Simulation summary

Crystal	Space group	Method	V/N [Å³/atom]
rhombohedral Co13Mo11V2	R-3m, No. 166	GGA-PBE	12.8
monoclinic NaN3	-	PET-OMat-S (machine-learned potential)	15.1